tetragonal MgMnPd14 [P4/mmm], neutral Pd monovacancy (V_Pd) (site 1 of 5), supercell of 32 atoms | r²SCAN (remark: doubtful) | net spin moment of the cell 15.26 μB
rhombohedral CdCrF6 [R-3], substitutional Ga impurity at the Cd site (Ga_Cd), 1 of 4 replaced | GGA-PBEsol | net spin moment of the cell 9 μB | largest spin moment on one atom 1.931 μB
In2Ga2P3As [Pm], Pb substituting for In (site 1 of 4), 1 in 8 | r²SCAN (remark: doubtful) | net spin moment of the cell 0.185 μB | largest spin moment on one atom 0.035 μB
orthorhombic HMnOCl [Cmc21], neutral O monovacancy (V_O), supercell of 32 atoms | r²SCAN+rVV10 | net spin moment of the cell 0.000 μB | largest spin moment on one atom 4.391 μB